We ran r²SCAN on monoclinic Na2PtIr2Se6 (C2/m) and found that its number of electrons in occupied 5d states per Pt atom is 8.4, its mean energy of the filled platinum 5d states measured from the valence band edge is -3.82 eV, its number of electrons in occupied 5d states per Ir atom is 7.7, its mean energy of the filled iridium 5d states measured from the valence band edge is -2.34 eV, its number of electrons in occupied 4p states per Se atom is 4.5 and its mean energy of the filled selenium 4p states measured from the valence band edge is -3.36 eV.
When trigonal Ni5Ga2Te4 (P-3m1) is calculated with r²SCAN+rVV10, the real part ε1 of the complex permittivity for 633 nm light is -2.6 and the Im(ε) at 633 nm is 13.
When orthorhombic BiGaSe3 (Ama2) is calculated with r²SCAN+rVV10, the conduction-band effective mass along a is 0.18 m_0, the electron effective mass along b is 0.22 m_0 and the electron effective mass along c is 0.57 m_0.
We ran r²SCAN on orthorhombic CaMg2Ga10 (Fmmm) and found that its real part ε1 of the complex permittivity for 633 nm light is -30 and its Im(ε) at 633 nm is 33.